Simulation summary

α-zirconium monosilicide, single niobium impurity atom by r2SCAN meta-GGA => solution energy of Nb on the Zr site -1.10 eV, Zr-site substitutional solution enthalpy of Nb at solute saturation 0.39 eV, misfit volume of substitutional niobium on the zirconium sublattice -5.2 Å3, Eb(Nb_Zr–vacancy) 0.17 eV